Calculated properties

When CaAl2HfO6 in Imm2 (-1.2% [100] uniaxial strain) is calculated with PBEsol, the mh* (harmonic average over directions) is 1.099 m_0, the energy relative to the unstrained structure is 1.421 meV per atom and the uniaxial stress σ (positive in tension) is -3.565 GPa.